First-principles data

| formula | symmetry | case | theory | remark | result |
|---|---|---|---|---|---|
| antiperovskite Ba3SnO | Pm-3m | point defect H_O, substitution level 1/8 | GAM | doubtful: it includes the strain energy of another functional's geometry | substitution energy 4.2 eV |
| cubic Ni | Fm-3m | point defect W_Ni, substitution level 1/27 | PBEsol | doubtful | N(E) within ~0.4 eV of E_F 1.454 states/eV per atom; net magnetic moment of the simulation cell (spin only) 11.82 Bohr magnetons |
| HfGa2 | Cmmm | (100) surface, 3.9 Å film | r²SCAN | - | mean nearest-neighbour distance 2.793 Å; geometric slab thickness excluding atomic radii 2.549 Å; shortest interatomic distance 2.714 Å |
| orthorhombic PuOsB4 | Cmmm | - | r²SCAN | not the ground state | volume 10 Å³/atom |
| monoclinic AgGeAsO5 | C2/c | point defect Va_Ge^0, 32-atom supercell, referenced to the pure elements | SevenNet-0 (machine-learned potential) | - | ΔE_f 7.0 eV |
| orthorhombic AgHgSI(010) surface | P212121 | d_slab = 3.8 Å | HSE06 | - | ionization energy 6.4 eV |
| tetragonal ScHfCo2(110) surface | P4/mmm | d_slab = 6.6 Å | HSE06 | doubtful | N(E) within ~0.2 eV of E_F 0.348 states/eV per atom |
| monoclinic Mg4Pb4S7Se | C2/m | point defect Va_Mg^0 (next to 5 S and 1 Se), 32-atom supercell | r²SCAN | - | mean outward relaxation of the nearest neighbours around the defect 0.127 Å; largest atomic shift in the host crystal 0.194 Å |
| tetragonal Zr5Fe4Co(110) surface | P4/mmm | d_slab = 6.6 Å | PBEsol | - | WF 4.1 eV |
| rhombohedral Sc4PtCu2Ga | R-3m | - | PBEsol | without LO-TO splitting | highest phonon wavenumber at q = 0 (without LO–TO splitting) 244 cm⁻¹ |
| trigonal TaW3Mo2N6 | P3m1 | - | HSE06 | - | N(E) within ~0.4 eV of E_F 0.537 states/eV per atom |
| tetragonal ZnAl2SiN4 | I-42m | - | HSE06 | - | lattice parameter a 6.236 Å; lattice parameter b 6.236 Å; unit-cell edge length c 8.484 Å; theoretical density 4.095 g/cc; mean nearest-neighbour distance 1.819 Å; Al–neighbour distance averaged over the 4 closest atoms 1.889 Å |
| Pt3Al | I4/mcm | Cu substituting for Al, 1 in 8 | MACE-MPA-0 (machine-learned potential) | - | substitution energy 2.6 eV |
| Ta7Mo | I4/mmm | - | HSE06 | - | N(E) within ~0.2 eV of E_F 0.968 states/eV per atom |
| rhombohedral La3YO6 | R-3 | point defect N_O (site 1 of 2), substitution level 1/24 | SevenNet-l3i5 (machine-learned potential) | - | substitution energy 5.3 eV |
| cubic TiRu2Si(110) surface | Fm-3m | d_slab = 18.9 Å | r²SCAN | - | γ_surf 2.7 J m-2 |